[r²SCAN-D4/SMD//B3LYP-D4] Si–O bond scission in SiF3-OSi(OH)3, a molecular model of SiO2, via acidic hydrolysis with H3O⁺ in water, 1 M etchant, 2 more waters treated explicitly, associative channel, distinct from the lowest-lying path found (remark: this method missed its lab check; probably too high, as the hydronium must stay beside the bond): ΔG‡ at 25 °C (maximum rise in G from the reactants or any prior minimum) = 74.2 kJ mol⁻¹
[hybrid DFT (HSE06)] cubic diamond (carbon), substitutional Al dopant adjacent to a substitutional Al dopant, +1 charge state, S = 1/2, symmetry close to Cs: total aluminum spin population = 0.05 electrons, total carbon spin population = 0.95 electrons
[r²SCAN+rVV10] N(Ga)2(Al) dangling-bond defect near the interfaces of Si3N4 with the polar faces of Al0.25Ga0.75N, 0.8 Å into the Al0.25Ga0.75N from interface 2, the N face, (000-1), of Al0.25Ga0.75N against Si3N4, total charge 0, reaction: N• + H2 → N-H + H (remark: one path at one site in one model; not checked against measurements): ΔE(∞), reactants and products each at infinite separation = -0.19 eV
[LAK on r²SCAN geometries] Sn-substituted InN (P63mc, In-site dopant fraction 1.39%, dopant density 4.5×10²⁰ cm⁻³), neutral dopants in a periodic supercell, undoped r2SCAN lattice parameters, without SOC (remark: the same calculation in HSE06 missed its lab check): shift of the absorption onset to higher energy on filling the rigid bands of the undoped host with as many electrons = 1.280 eV, optical mass for the same number of electrons added to the frozen bands of the undoped host = 0.325 mₑ, unscreened intraband plasma energy ħω_p of the dopant-free host with the Fermi level rigidly shifted to the same electron density = 1.37 eV
[optB88-vdW//rev-vdW-DF2] SiH3CH3* → CH3* + SiH3* on the (111) face of NiSi, Ni/Si-terminated, with 1.3 iPr-amd nm⁻² preadsorbed, 1.54 nm² cell, iPr-amd: N,N'-diisopropylacetamidinate (remark: not checked against measurements; an adsorbed state may be short-lived): energy change of the surface reaction, each species adsorbed on its own = -0.82 eV
[r²SCAN ΔSCF] cubic zinc sulfide, Ag atom occupying a Zn lattice site adjacent to a S monovacancy, charge -1, atom: S with 3 Zn at 2.29 to 2.31 Å and 1 Ag at 2.75 Å, 2.2 Å from the defect (remark: such values missed their lab check, which had only other elements): E_B(S 2p) − E_B(S 2p, perfect crystal) = -0.87 eV, initial-state term of ΔE_B(S 2p) (defective minus perfect crystal) = -0.80 eV, screening contribution to the S 2p binding-energy shift with respect to the pristine crystal = -0.07 eV
[HSE06 on r²SCAN+rVV10 geometries] La,Cl-codoped polar orthorhombic ZrO2 (Pca2₁) with La on 6.25% of cation sites and Cl on 3.12% of anion sites, zero stress, single Zr30La2O62Cl2 SQS, lowest-energy unconstrained switching path found, 32 f.u. reversed (remark: not checked against measurements; the saddle is unconfirmed): barrier height for polarization switching = 58.7 meV per formula unit
[PBEsol ΔSCF on r²SCAN+rVV10 geometries] α-cristobalite SiO2(101) with 2.4 OSiMe3 and 2.4 OH per nm², N atom (in a molecule with no bond to the surface; bonded to H and 2 C) of intact adsorbed imidazole, coverage 0.61 per nm² (remark: not checked against measurements; one of several forms of this termination): core-level N 1s binding-energy shift (relative to N bonded to H and 2 C in gaseous imidazole) = -0.81 eV